According to DFT-r2SCAN, Mo2NbTa3W6 (Immm) has a mean separation ⟨d⟩ between niobium and its 8 closest neighbors of 2.772 Å. According to DFT-r2SCAN, Nb3Ru6Ta (Amm2) has a mean separation ⟨d⟩ between niobium and its 8 closest neighbors of 2.685 Å. According to DFT-r2SCAN, NbRu3Ta (Cmcm) has a mean separation ⟨d⟩ between niobium and its 8 closest neighbors of 2.685 Å. At the DFT-PBEsol level, Ti6Nb2VZn3 (Cmmm) shows a mean separation ⟨d⟩ between niobium and its 8 closest neighbors of 2.723 Å.